{"compound": "Bi2ScS4I", "space_group": "P4/mmm, tetragonal", "method": "optB86b-vdW", "cell volume per atom [Å³/atom]": 33.2}
{"compound": "W3MoO12", "space_group": "I4mm", "system": "-0.8% uniaxial strain along [001]", "method": "DFT-PBEsol", "remark": "doubtful", "electron band mass [m_0]": 0.23}
{"compound": "KRbS3", "space_group": "Cmc21, orthorhombic", "method": "HSE06@PBE", "calculated energy gap [eV]": 2.39}
{"compound": "WAs", "space_group": "P63mc", "method": "DFT (r2SCAN)", "cell volume per atom [Å³/atom]": 17.3}